AuCuSb [P4/nmm] / r2SCAN meta-GGA / electric field gradient Vzz at Sb: -9.45 ×10²¹ V/m² / EFG asymmetry parameter η at the Sb site: 0.00 / magnitude of CQ(Sb): 124 MHz / highest-frequency Sb NQR line: 37.2 MHz
GaRh2Sc2 [Immm] / r2SCAN meta-GGA / electric field gradient Vzz at Ga: 13.9 ×10²¹ V/m² / EFG asymmetry parameter η at the Ga site: 0.65 / magnitude of CQ(Ga): 57.4 MHz / highest-frequency Ga NQR line: 30.6 MHz
Rh2NiTe4 [Fd-3m] / r2SCAN meta-GGA / electric field gradient Vzz at Ni: 0.00 ×10²¹ V/m² / electric field gradient Vzz at Rh: -2.74 ×10²¹ V/m² / EFG asymmetry parameter η at the Rh site: 0.00 / electric field gradient Vzz at Te: -7.89 ×10²¹ V/m² / EFG asymmetry parameter η at the Te site: 0.00
GaFeGd3S7 [P6_3] / r2SCAN meta-GGA / electric field gradient Vzz at Gd: -11.9 ×10²¹ V/m² / EFG asymmetry parameter η at the Gd site: 0.40 / magnitude of CQ(Gd): 366 MHz / highest-frequency Gd NQR line: 188 MHz / electric field gradient Vzz at Fe: 15.1 ×10²¹ V/m² / EFG asymmetry parameter η at the Fe site: 0.25
KCsS [Pnma] / r²SCAN+rVV10 / electric field gradient Vzz at Cs: 5.28 ×10²¹ V/m² / EFG asymmetry parameter η at the Cs site: 0.01 / magnitude of CQ(Cs): 0.438 MHz / highest-frequency Cs NQR line: 0.094 MHz / electric field gradient Vzz at K: 0.77 ×10²¹ V/m² / EFG asymmetry parameter η at the K site: 0.61
RuY4Sb [C2/c] / r2SCAN meta-GGA / electric field gradient Vzz at Ru: -9.70 ×10²¹ V/m² / EFG asymmetry parameter η at the Ru site: 0.35 / magnitude of CQ(Ru): 108 MHz / highest-frequency Ru NQR line: 31.6 MHz / electric field gradient Vzz at Sb: 10.4 ×10²¹ V/m² / EFG asymmetry parameter η at the Sb site: 0.16
In2MgI6 [R3] / r²SCAN+rVV10 / electric field gradient Vzz at Mg: 0.029 ×10²¹ V/m² / EFG asymmetry parameter η at the Mg site: 0.00 / magnitude of CQ(Mg): 0.137 MHz / highest-frequency Mg NQR line: 0.041 MHz
CrB-type NiPr / r2SCAN meta-GGA / electric field gradient Vzz at Ni: 3.12 ×10²¹ V/m² / EFG asymmetry parameter η at the Ni site: 0.79 / magnitude of CQ(Ni): 12.2 MHz / highest-frequency Ni NQR line: 6.71 MHz
AuPd2Sc [P4/mmm] / r2SCAN meta-GGA / electric field gradient Vzz at Sc: 0.33 ×10²¹ V/m² / EFG asymmetry parameter η at the Sc site: 0.00 / magnitude of CQ(Sc): 1.74 MHz / highest-frequency Sc NQR line: 0.373 MHz / electric field gradient Vzz at Pd: -8.17 ×10²¹ V/m² / EFG asymmetry parameter η at the Pd site: 0.10
K3CrPu3S8 [R-3m] / r²SCAN+rVV10 / electric field gradient Vzz at K: -2.19 ×10²¹ V/m² / EFG asymmetry parameter η at the K site: 0.07 / magnitude of CQ(K): 3.19 MHz / highest-frequency K NQR line: 1.60 MHz / electric field gradient Vzz at Cr: -0.50 ×10²¹ V/m² / EFG asymmetry parameter η at the Cr site: 0.00
GaZrPt2 [Cmcm] / r2SCAN meta-GGA / electric field gradient Vzz at Zr: 3.69 ×10²¹ V/m² / EFG asymmetry parameter η at the Zr site: 0.49 / magnitude of CQ(Zr): 15.7 MHz / highest-frequency Zr NQR line: 4.52 MHz / electric field gradient Vzz at Ga: -3.00 ×10²¹ V/m² / EFG asymmetry parameter η at the Ga site: 0.88
SnSbSe4 [P2/m] / r²SCAN+rVV10 / electric field gradient Vzz at Sn: 0.93 ×10²¹ V/m² / EFG asymmetry parameter η at the Sn site: 0.06 / electric field gradient Vzz at Sb: 1.61 ×10²¹ V/m² / EFG asymmetry parameter η at the Sb site: 0.68 / magnitude of CQ(Sb): 21.1 MHz / highest-frequency Sb NQR line: 5.89 MHz